Computed values

We ran r²SCAN+rVV10 on a nanosheet of CdMn2Br6 (#12) (2L) and found that its ionization energy is 6.60 eV.

When Zr5S4 (#87) is calculated with AM05, the calculated energy band gap is 0.00 eV.

We ran DFT (PBEsol) on Al substituting for Ge in GeS2 (I-42d) (25% Al) and found that its calculated largest gap near E_F is 2.020 eV and its calculated HOMO-LUMO gap is 0.000 eV. In experiments on undoped GeS2 (amorphous), the optical gap is 3.2 eV (298 K, approximate).

We ran DFT (PBEsol) on Pt5Cu4 (#139) and found that its electronic density of states near the Fermi level (within about 0.2 eV) is 0.942 states/eV per atom, its Voigt–Reuss–Hill shear modulus is 66.46 GPa, its Hill Young's modulus E_H is 182.0 GPa, its C11 is 363.5 GPa, its C12 is 150.2 GPa and its C13 is 198.5 GPa.

When FeRh2In(110) (#225) (8.7 Å thin film) is calculated with HSE12s, the electronic density of states near the Fermi level (within about 0.2 eV) is 0.297 states/eV per atom, the spin polarisation near the Fermi level is 22.45 % and the maximum atom-resolved spin moment is 3.877 μ_B.

We ran optB88-vdW on In substituting for Co (site 1 of 2) in Co3Se4O10Cl2 (C2/m) (1 in 6) and found that its net spin magnetisation per cell is 14 μ_B and its maximum atom-resolved spin moment is 2.479 μ_B.

We ran DFT (PBEsol) on Ba3Sr2In4(10-11) (#164) (13.8 Å thin film) and found that its workfunction is 2.38 eV.

When Be6NiZn (#166) is calculated with HSE06 hybrid DFT, the electronic density of states near the Fermi level (within about 0.4 eV) is 0.158 states/eV per atom.

We ran DFT-LDA on MnRhP (P31m) and found that its electronic density of states near the Fermi level (within about 0.4 eV) is 0.653 states/eV per atom, its spin polarisation near the Fermi level is -27.93 % and its maximum atom-resolved spin moment is 2.895 μ_B.

We ran MACE-MPA-0 (machine-learned potential) on Ta2WSi2 (#127) and found that its cell volume per atom is 14.7 Å^3/atom.

When Y2ZnGe (#12) is calculated with vdW-DF3-opt1, the electronic density of states near the Fermi level (within about 0.4 eV) is 0.547 states/eV per atom.

When a neutral indium antisite on the selenium site (site 1 of 3) in In4Se3S (#160) (32 atoms/cell) is calculated with HSE06+D3(BJ), the calculated largest gap near E_F is 0.507 eV and the calculated HOMO-LUMO gap is 0.000 eV.

We ran PET-OMat-S (machine-learned potential) on substitutional tin on the aluminum site (site 1 of 3) in RhCo5Al6 (#123) (1-in-24 replacement) and found that its energy of substitution is 1.86 eV.

We ran r²SCAN+D3(BJ) on substitutional hydrogen on the oxygen site (site 4 of 5) in Sr2Ta2O7 (#63) (1-in-28 replacement) and found that its energy of substitution is 5.34 eV.

We ran r2SCAN meta-GGA on Ca2ZnNAs(010) (#11) (7.6 Å thin film) and found that its ionization energy is 3.90 eV.

When substitutional cadmium on the aluminum site (site 3 of 3) in In2Ga2Al3As7 (#8) (1-in-9 replacement) is calculated with r²SCAN+D4+SOC (remark: doubtful: it includes the strain energy of another functional's geometry), the energy of substitution is 1.45 eV.

When substitutional aluminum on the boron site (3-fold site) in Nb3B4 (#12) (1-in-20 replacement) is calculated with r²SCAN+SOC, the electronic density of states near the Fermi level (within about 0.4 eV) is 0.290 states/eV per atom.

We ran SG4 on Zr6C3N2(110) (#12) (4.7 Å thin film) and found that its workfunction is 2.81 eV.

When BaNiGe2(11-20) (#166) (6.1 Å thin film) is calculated with HSEsol+SOC, the workfunction is 3.16 eV.

We ran HSE06 hybrid DFT on neutral interstitial niobium in Y2Nb2C3 (#2) (35-atom host supercell, chemical potentials taken from the elemental phases) (remark: doubtful: it includes the strain energy of another functional's geometry) and found that its defect formation enthalpy ΔH_f is 4.78 eV.

We ran r²SCAN+SOC on Pd substituting for Co in MgY2CoC (P4/mmm) (1 in 6) and found that its electronic density of states near the Fermi level (within about 0.4 eV) is 0.573 states/eV per atom.

When a neutral yttrium antisite on the indium site (site 1 of 2) in KYIn2I6 (#146) (30 atoms/cell) is calculated with DFT (PBEsol), the net spin magnetisation per cell is 2 μ_B and the maximum atom-resolved spin moment is 0.472 μ_B.

We ran DFT (PBEsol) on substitutional yttrium on the lanthanum site in LaRh2P2 (#67) (1-in-6 replacement) and found that its energy of substitution is 0.18 eV.

We ran rev-vdW-DF2 on Zn2WMoN4(11-20) (#187) (5.8 Å thin film) (remark: doubtful: it includes the strain energy of another functional's geometry) and found that its surface energy is 2.69 J/m2.